DFT results

Calculations on CsRbSnBr4Cl2 (space group I-4m2) with DFT (PBE) yield a formation energy of -1.4 eV per atom.

Calculations on the (110) face of B2 cesium iodide (9.9-Å-thick slab) with DFT (r2SCAN) yield an EA of 1.2 eV. Experimentally, CsI (Pm-3m) has an electron affinity of 0.1 eV.

With DFT (PBE), we obtain for a neutral P-on-As antisite in Ga4P2AsSb (space group R3m) (32-atom cell) a mean outward relaxation of the nearest neighbours around the defect of -0.058 angstrom and a largest atomic shift in the host crystal of 0.067 angstrom.

With DFT (PBEsol), we obtain for the (111) face of fluorite europium difluoride (10.0-Å-thick slab) a surface formation energy of 0.4 J m⁻².

With DFT (r2SCAN), we obtain for Ta3CN2 (space group Amm2) a density of states N(E) averaged over approximately E_F ± 0.4 eV of 0.209 states/eV per atom.

Calculations on a zinc atom occupying a gallium lattice site (Zn(Ga)) in AuGaO2 (space group P6_3/mmc) (dopant: Zn, 25%) with WC yield a density of states N(E) averaged over approximately E_F ± 0.4 eV of 0.260 states/eV per atom.

Calculations on neutral beryllium on the iridium site (Be(Ir)) in LiBeIrCu (space group F-43m) (32-atom cell, μ_i = μ_i(pure element)) with SevenNet-l3i5 (machine-learned potential) yield a ΔE_f of 1.1 eV.

Calculations on the (11-20) face of silver hydrogen fluoride (space group R-3m) (5.6-Å-thick slab) with DFT (PBE) yield a VBM depth below vacuum of 5.9 eV.